First-principles data

Formula & Space group & Case & Functional & Remark & Quadrupole coupling eQVzz/h of ¹⁷O [MHz] & Net spin on the atom (in its Voronoi cell) [electrons] \\
\hline
monoclinic HfO2 & P21/c & N on O's site next to S on O's site, charge 0, spin 1/2, on the O site with 4 Hf at a mean 2.20 Å and the O site with 3 Hf at a mean 2.08 Å, about C1 symmetry, nucleus: O with 4 Hf at 2.14 to 2.25 Å, 2.61 Å from the atom with the most spin & r2SCAN on HSE06 geometries & this charge is never the stable one & -0.61 & 0.025 \\